Calculated properties

PET-OMat-S (machine-learned potential) run on Fe-Co-Ni-Pt compound Fe2Co2Ni3Pt in Fmmm finished: transverse elastic wave velocity in the polycrystal = 3.008 km s⁻¹, Debye characteristic temperature from elastic data = 438.8 K
GGA-PBEsol run on Ag2Al2SeS3 in C2 finished: transverse elastic wave velocity in the polycrystal = 2.149 km s⁻¹, Debye characteristic temperature from elastic data = 259.6 K
GGA-PBEsol run on Fe2AlGa3O8 in R-3m (remark: not the ground state) finished: transverse elastic wave velocity in the polycrystal = 3.556 km s⁻¹, Debye characteristic temperature from elastic data = 546.7 K
GGA-PBEsol run on HgAlInSe4 in I-4 finished: transverse elastic wave velocity in the polycrystal = 1.686 km s⁻¹, Debye characteristic temperature from elastic data = 186.2 K
GGA-PBEsol run on SnHfSi2O8 in Cmm2 finished: transverse elastic wave velocity in the polycrystal = 4.458 km s⁻¹, Debye characteristic temperature from elastic data = 685.7 K
r2SCAN meta-GGA run on Ir-Ni compound Ir2Ni in Immm finished: transverse elastic wave velocity in the polycrystal = 2.982 km s⁻¹, Debye characteristic temperature from elastic data = 419.7 K
r2SCAN meta-GGA run on cesium rubidium thallium bromide Cs3RbTlBr5 in P1 finished: transverse elastic wave velocity in the polycrystal = 1.173 km s⁻¹, Debye characteristic temperature from elastic data = 109.7 K
GGA-PBEsol run on Ba3Pt3AlZn2In3 in Cm finished: transverse elastic wave velocity in the polycrystal = 1.623 km s⁻¹, Debye characteristic temperature from elastic data = 183.4 K
r2SCAN meta-GGA run on Cu2SiTe3 in Cmc21 finished: transverse elastic wave velocity in the polycrystal = 2.228 km s⁻¹, Debye characteristic temperature from elastic data = 249.7 K
PET-OMat-S (machine-learned potential) run on Sc-Ta-Ti-Fe compound Sc2TaTi3Fe6 in I4mm finished: transverse elastic wave velocity in the polycrystal = 3.289 km s⁻¹, Debye characteristic temperature from elastic data = 455.0 K
PET-OMat-S+D3(BJ) (machine-learned potential) run on Ba2I3Br in P-4m2 finished: transverse elastic wave velocity in the polycrystal = 1.223 km s⁻¹, Debye characteristic temperature from elastic data = 115.6 K
PET-MAD-S 1.6 (machine-learned potential) run on Ba-Sr-Zn-Cd compound BaSr3ZnCd in Amm2 finished: transverse elastic wave velocity in the polycrystal = 1.661 km s⁻¹, Debye characteristic temperature from elastic data = 159.5 K